compound, symmetry, case, method, remark, result
O vacancy near the amorphous ZrO2/amorphous Al2O3 interface, -, "site in the amorphous Al2O3 film, 0.0 Å off interface 1, bonds to 2 aluminum and 1 zirconium", HISS, one site in one model; not converged with the cell's size; an unsure charge correction; a lower structure may be missing; the same calculation in HSE06 missed its lab check, effective U for charge state +1 0.44 eV
Si–O bond cleavage in Si(OH)3-OSi(OH)3 (a cluster model of SiO2) by HF in aqueous solution, -, "2 additional explicit water molecules, 1 M etchant, associative mechanism", ωB97M-V/SMD//B3LYP-D4, "this method missed its lab check; in ωB97M-V/SMD it lies below a neighboring minimum, so is no barrier from that side", Gibbs free energy change from the isolated reactants to the second transition state (hydrogen transfer) at 25 °C 38.2 kJ/mol
one F atom replacing one O atom in amorphous In-Zn oxide (In:Zn atomic ratio 1:1), -, "parent site O, CN = 4: Zn (1.93 Å), In (2.11, 2.13, 2.62 Å)", HSE06, a learned potential made the glass; not checked against measurements; one site in one model, "Fermi level, counted upwards from the conduction band minimum, at which the ion takes two electrons and parts into a neutral O vacancy and a distant ion (charge +1) 0.63 eV"
α-cristobalite SiO2(101) with 4.9 single silanols per nm², -, "band of the bend of CH bonded to two C and Mg (the 4th highest in wavenumber of 4 such; 3 modes per cell) at the reacting site after the step O-SiMe3* + MgCp2 → O-Mg(C5H5)* + Si(C5H5)Me3 (earlier: SiMe3(NMe2) binds at O-H and loses NMe2 as HNMe2), 1.6 nm² cell", r2SCAN+rVV10, such values missed their lab check in r2SCAN+rVV10; the product may have lower forms, mean harmonic wavenumber weighted by IR intensity 787 cm⁻¹; harmonic wavenumber ν̃ of the deuterated analogue (D instead of H) 612 cm⁻¹
a free-standing (001) film of 6 cation layers cut from polar orthorhombic (Pca21) ZrO2, -, "polar axis c, 1×2 cell, with 2 × (OH⁻ added on the positive face and H⁺ added on the negative face), doped with 2 La for Zr and 1 O vacancy per 53 Å² cell, dopants in the outermost cation layer at the polarization's positive face", r2SCAN on r2SCAN+rVV10 geometries, the same calculation in r2SCAN+rVV10 missed its lab check; the doped film is only metastable with the dopants in the middle; includes a rearrangement of a face with the dopants in the middle, segregation energy relative to the film center (negative if favorable) -0.837 eV per La
In2O3 (amorphous), -, "O atom (bonded to 4 In at 2.21 to 2.38 Å), quenched structure 6, no defects", HSE06 on r2SCAN geometries, such values missed their lab check; a learned potential made the glass, oxygen-17 quadrupolar coupling C_Q 3.10 MHz
single Ag adatom on the uncovered wurtzite ZnO(10-10) surface, -, -, PBEsol, the same calculation in r2SCAN+rVV10 missed its lab check on metal adatoms, adsorption energy relative to the free atom (negative = bound) -1.188 eV
amorphous oxide of In and Zn in the atomic ratio 1:2, -, "O atom (bonded to 1 In and 3 Zn at 2.01 to 2.13 Å), quenched structure 7, no defects", r2SCAN, such values missed their lab check; a learned potential made the glass, oxygen-17 quadrupolar coupling C_Q -1.60 MHz; η (EFG) 0.47
"SrO-terminated (001) surface of tetragonal SrTiO3, bare before adsorbing 14.9 HCl per nm²", -, surface area of 1.21 nm² per cell, r2SCAN+rVV10, "a lower structure may exist; a rebuilt layer, which a real surface needn't reach", "avg. Bader partial charge prior to modification, surface Ti binding 1 added Cl 2.32 e; ⟨q_Bader⟩ after modification, surface Ti coordinated by 1 added Cl 2.29 e; average backbond length to O before the modification for surface Ti bound to 1 of the added Cl (intact backbonds only) 1.957 Å; ⟨d(Ti–O)⟩ of the intact back bonds after modification for surface Ti bonded to 1 of the added Cl atoms 1.964 Å"
Mn substituting for Ni at the (011) twin boundary in MnP-type NiSi, -, 3.01 solute atoms per nm², LDA + Landauer transport, the same calculation in r2SCAN missed its lab check on pure metals' clean boundaries; the functionals differ widely on the added resistance; what a magnetic solute adds depends strongly on the functional; the functionals differ on the solute's moment; may not be converged; its magnetic state is unsure, specific resistance for spin-up electrons 4.82 fΩ m²; AR_↓ 4.82 fΩ m²
amorphous oxide of In and Zn in the atomic ratio 2:1, -, "Zn atom (bonded to 4 O at 1.88 to 2.06 Å), quenched structure 8, no defects", HSE06 on r2SCAN geometries, such values missed their lab check; a learned potential made the glass, ⁶⁷Zn NQCC (C_Q) -23.9 MHz
O vacancy plus N close to the interface between orthorhombic-phase Hf0.5Zr0.5O2(100) and amorphous Al2O3, -, 0.0 Å into the a-Al2O3 from interface 1, HSE06, one site in one model; this method missed its lab check, "isotropic N-14 hyperfine coupling constant of the atom with the largest spin density, charge state +4 41.2 MHz"
HCHO* → CH2* + O* on acac-precovered Rh(111) (1.9 acac/nm²), -, "1.57 nm² cell, acac: acetylacetonate", optB88-vdW//rev-vdW-DF2, not checked against measurements, "energy change of the surface reaction, each species adsorbed on its own -0.05 eV"
"fluorinated MgO(111) holding 13.1 bridging F and 4.4 adsorbed HF, both per nm²", -, surface area of 0.92 nm² per cell, HSE06//r2SCAN+rVV10, "a rebuilt layer, which a real surface needn't reach", valence band maximum of the slab's upper half relative to vacuum -7.85 eV; E_LUMO − E_vac for the upper half of the slab -1.42 eV
HfO2, Pca21, "Ta on Hf's site next to Y on Hf's site, charge +1, spin 1/2, about C1 symmetry, nucleus: O with 2 Hf at 2.11 to 2.15 Å, 1 Y at 2.37 Å and 1 O at 2.38 Å, with the most spin", r2SCAN on HSE06 geometries, the electron may be partly the host's own, ¹⁷O quadrupole coupling constant -9.40 MHz; Voronoi atomic spin population ρ 0.572 electrons
single Ru adatom on S-covered Pt(111) (θ_S = 0.25 ML), -, -, RPBE, the same calculation in r2SCAN+rVV10 missed its lab check on metal adatoms; the added element's arrangement is assumed, adsorption energy relative to the free atom (negative = bound) -3.686 eV
bare Ir(111) surface, -, "ordered monolayer of the carboxylic acid C13H10O2 (R-COOH → RCOO* + ½ H2, R = biphenyl-4-yl), 3.93 molecules/nm², 2 per cell", r2SCAN+rVV10 on rev-vdW-DF2 geometries, not checked against measurements; a thicker slab probably binds a little more strongly, reaction energy per molecule relative to the uncoated surface and gas-phase molecules (negative = favorable) -1.59 eV
w-AlN, -, "W_Al defect, charge 0, spin 3/2, about Cs symmetry, nucleus: Al with 4 N at 1.88 to 1.89 Å, 3.23 Å from the atom with the most spin", r2SCAN on HSE06 geometries, the ground state is unsure, e²qQ/h of ²⁷Al 2.35 MHz; Voronoi atomic spin population ρ 0.019 electrons
a-HfO2/a-InGaZn4O7 stack, -, O atom (bonded to 1 Ga at 1.88 Å and 3 Zn at 2.02 to 2.17 Å; 5.0 Å from the defect's centre; 5.8 Å into the amorphous InGaZn4O7 from the other interface) at an O vacancy (charge 0; 5.5 Å into the amorphous InGaZn4O7 from the interface) in a stack, PBEsol ΔSCF on HSE06 geometries, atoms' shifts narrowly missed their lab check; one small model of the interface, "EB(O 1s, with defect) − EB(O 1s, same atom without defect) 0.26 eV; O 1s binding-energy shift excluding final-state screening, vs. the same atom with no defect 0.38 eV; final-state term of ΔEB(O 1s) relative to the same atom in the defect-free model -0.12 eV"
sinoite (Si2N2O), -, "vanadium on the Si site, charge -2, spin 3/2, about C1 symmetry, nucleus: V with 1 O at 1.92 Å and 3 N at 2.04 to 2.05 Å, part of the defect and with the most spin", r2SCAN on HSE06 geometries, not checked against measurements, vanadium-51 quadrupolar coupling CQ 8.13 MHz
"germanium dangling bond with two Si back-bonds and one Ge back-bond near the SiO2/Si0.5Ge0.5(001) interface, Si0.5Ge0.5 relaxed", -, "0.9 Å into the Si0.5Ge0.5 from interface 1, total charge 0, reaction: Ge• + H2 → Ge-H + H", HSE06, one path at one site in one model; this method missed its lab check, "ΔE(∞), reactants and products each at infinite separation 1.27 eV"
Al/P co-doped tetragonal HfO2 (P42/nmc) with 3.12% Al and 3.12% P on the cation sites, -, "0 GPa, Hf30AlPO64 quasirandom supercell, single configuration", r2SCAN+rVV10, "not checked against measurements; the tetragonal cell is distorted, and is tetragonal only on average", calculated electronic band gap (counting any defect levels) 4.91 eV
Si diffusion along the Σ11 (332)[1-10] symmetric tilt grain boundary in bcc W, -, -, r2SCAN, this method missed its lab check, E_seg relative to the most stable bulk W site (negative = bound) -1.35 eV
the aqueous cleavage of the Si-Si bond of SiH2(SiH3)-SiH3 (a cluster model of silicon) by water, -, "no further explicit waters, etchant at 1 mol/L, direct path with no adduct", PBE0-D3(BJ)/SMD//B3LYP-D4, this method missed its lab check; the change with temperature is unreliable, log10 of the Eyring rate constant per bond (s⁻¹) in pure water at 80 °C -14.0; log10 of the Eyring rate constant per bond (s⁻¹) in pure water at 160 °C -9.8
orthorhombic (Pca2_1) Hf0.5Zr0.5O2(001) ferroelectric capacitor with W(110) electrodes at zero bias, -, "8 cation planes thick, ordered alloy, bcc W strained to fit the film, single domain, polarization counted from cubic fluorite, with Sn in place of all the outermost cations at its top interface, polarized away from the top interface, at the interface that the polarization points toward", r2SCAN+rVV10, not checked against measurements; an interface reacted, "interfacial O–W contact density (O in the film, W in the electrode) 8.8 per nm²; smallest interatomic separation between film-side O and electrode-side W 2.01 Å; mean contact distance d(O_film–W_electrode) 2.08 Å; interfacial Zr–W contact density (Zr in the film, W in the electrode) 15.1 per nm²; smallest interatomic separation between film-side Zr and electrode-side W 2.84 Å; mean contact distance d(Zr_film–W_electrode) 3.27 Å"
reaction MoH2Cp2* → MoH2(cyclo[CCHCHCHCH])(Cp)* + H* on Mo(321) precovered with 10.8 H per nm², -, in-plane cell area 1.67 nm², harmonic transition-state theory on optB88-vdW//rev-vdW-DF2, "the same calculation in rev-vdW-DF2 missed its lab check on clean surfaces' barriers; may be too fast, as any rise to the separated fragments isn't counted", "log₁₀ of the reaction probability per gas-surface collision at 300 °C, without blocking by the layer 0.0"
a-InGaZnO (In:Ga:Zn = 4:1:1), -, "O atom (neighbours Zn at 1.95 Å (which has 4 O), Zn at 1.99 Å (4 O), In at 2.07 Å (5 O), In at 2.20 Å (6 O)), pristine structure from quench run 6, 1 eV line broadening, absolute energy scale set by the measured peak of ZnO", r2SCAN with half a core hole, not checked against measurements; a learned potential made the glass, oxygen K-edge photoabsorption cross section at peak 1 of 2 1.47 Mb; O K-edge XAS intensity at the top of peak 2 of 2 (as a cross section) 0.89 Mb
amorphous oxide of Ga and Zn in the atomic ratio 1:5, -, "Zn atom (neighbours O at 1.93, 1.93 and 2.00 Å; nearest metal Ga at 2.83 Å; 2.03 Å from the defect) at an O vacancy (charge +1; the missing O was bonded to 1 Ga and 3 Zn; nearest metals Ga at 1.7 Å, Zn at 2.0 Å, Zn at 2.6 Å, Zn at 2.8 Å and Ga at 3.2 Å)", r2SCAN, not checked against measurements; a learned potential made the glass; the isotropic part lacks core polarization; this form is never the stable one in HSE06, isotropic ⁶⁷Zn hyperfine coupling constant 101 MHz; ⁶⁷Zn hyperfine tensor eigenvalue closest to zero 91.0 MHz; zinc-67 principal hyperfine parameter A of intermediate magnitude 94.0 MHz; principal ⁶⁷Zn HFCC (largest in magnitude) 117 MHz
asymmetric-dimer Si0.5Ge0.5(100)-p(2×2) dosed from the pristine state to 8.2 adsorbed Cl per nm², -, "removal of one surface atom as SiCl4(g), surface area of 1.23 nm² per cell", rev-vdW-DF2//r2SCAN+rVV10, "not checked against measurements; a rebuilt layer, which a real surface needn't reach; an upper bound; one random arrangement of the alloy", "E_rem, lowest value among the sites found, any ligands sourced from the surface 2.19 eV"
CuPd, Pm-3m, "(100) face, 17.9 Å thick slab with Cu- and Pd-terminated faces, cleaved between planes 1.49 Å apart, relaxed in a (1×1) surface cell", r2SCAN, -, work function Φ (on the side cut with Cu outermost) 4.60 eV; work function Φ (on the side cut with Pd outermost) 4.70 eV
ZrC, Fm-3m, "vacancy-mediated Na diffusion, replacing zirconium, with a zirconium-site vacancy as its partner", optB86b-vdW on r2SCAN geometries, not checked against measurements, solute–vacancy binding energy (positive = attractive) 2.95 eV
loss of H⁺ from [Au(C3H3O4)(H2O)3]²⁺ to form [Au(C3H3O4)(OH)(H2O)2]⁺ in aqueous solution, -, "ligand, in any protonation state: malonate", PBE0-D3(BJ)/SMD//B3LYP-D4 with 12 explicit outer waters, the same calculation in ωB97M-V/SMD missed its lab check; the method's mean absolute error on like measurements is 2.2 log units; a species may have a lower form, −log Ka at 25 °C -4.0